Calculated properties

At the HSE06@PBE level, O6Si2Sn in C2 (with the lattice vectors of GeSi2O6) shows a calculated smallest direct gap of 5.273 eV.
According to DFT-PBEsol, sinoite (N2OSi2) (+2.4% [100] uniaxial strain, lateral dimensions fixed) has a mean electron mass of 0.61 m_e.
At the DFT-r2SCAN level, PbBi in C2/m (+0.8% biaxial strain in the (001) plane) (remark: doubtful: it relaxed to a cell whose proportions differ from the given one's by over 8%) shows a calculated band gap of 0.00 eV.
At the B3LYP level, MoSeTe in P-6m2 ((0001) biaxial strain, ε = -1%) shows a calculated band gap of 1.42 eV.
According to DFT-PBEsol, Ge2Si4W3 in Fmm2 ((010) biaxial strain, ε = +0.8%) has a volume of 14.1 Å³/atom.
At the DFT-PBEsol level, GaSbSeTe2 in Imm2 (under uniaxial strain of +1.5% in the [001] direction) shows a longest distance from Ga to its first shell of neighbours of 2.998 Å and a mean transverse strain of -0.465 %.
At the CHGNet 0.3.0 (machine-learned potential) level, Ga3In2Sc3 in P-6m2 (under uniaxial strain of +1% in the [0001] direction) shows an energy relative to the unstrained cell of 0.356 meV/atom and a uniaxial stress, positive in tension of 0.613 GPa.
At the DFT-PBEsol level, a freestanding sheet of AlGaTe2 (isotropic in-plane strain of -1.6%) shows a calculated band gap of 1.69 eV.